First-principles data

[r2SCAN meta-GGA] Hf3TcRu2 in P4/mmm: interband ε2 (0.5 eV) = 24, interband ε2 (0.75 eV) = 8.3, interband ε2 (1 eV) = 8.3, interband ε2 (1.25 eV) = 11, interband ε2 (1.5 eV) = 16, interband ε2 (2 eV) = 23
[r2SCAN meta-GGA] CaAg5In7 in No. 44: interband ε2 (3 eV) = 9.8, interband ε2 (5 eV) = 2.8
[r2SCAN meta-GGA] MoRuB in No. 62: interband ε2 (3 eV) = 31, interband ε2 (5 eV) = 12
[r2SCAN meta-GGA] NiCuSn2 in P-3m1: interband ε2 (3 eV) = 13, interband ε2 (5 eV) = 6.2